Calculated properties

ωB97M-V//r2SCAN+rVV10 gives the reaction C2H5O* + H2 → EtOH + H* at a full inhibitor layer of ethanol (bound by EtOH + OH* → C2H5O* + H2O; 3.4 per nm²) on amorphous SiO2 with 4.1 OH per nm² (1.45 nm² cell) (remark: r2SCAN+rVV10 missed its lab check on layers' densities and losses; one patch of a glass that a learned potential made; the saddle covers only part of the step; the slab has a lower form) an activation barrier from the adsorbed state of 2.36 eV and a transition-state level, with the zero of energy at the separated reactants of 2.24 eV. HSE06-D3(BJ)//r2SCAN+rVV10 predicts that the etch step (*Si)3SiH + MeOH(g) → (*Si)3Si(OCH3) + H2(g) (MeOH replacing H) on Si(111), with one H on each top Si atom (1.15 nm² cell) (remark: r2SCAN+rVV10 missed its lab check on barriers) has an activation energy from the adsorbed state of 1.53 eV, a relative energy of the transition state, with the separated reactants as zero of 1.34 eV, a backward barrier from the adsorbed product state of 2.00 eV and an overall activation barrier including product desorption (maximum energy increase from any state to a subsequent one) of 1.53 eV.